Calculated properties

Formula, Case, Functional, Remark, "Isotropic 27Al hyperfine splitting constant of the atom bearing the most spin density, in the -1 charge state [MHz]"
oxygen vacancy (V_O) close to the interface between amorphous Al2O3 and amorphous SiO2, "2.6 Å deep in the a-Al2O3 layer measured from interface 1, bonded to 3 Al", HSE, one site in one model; this method missed its lab check, 1065.1